Simulation summary

Na4OBr2 (I4/mmm) / r2SCAN meta-GGA / unsigned quadrupole coupling constant (QCC) of Br 2.08 MHz / frequency of the uppermost Br NQR line 1.04 MHz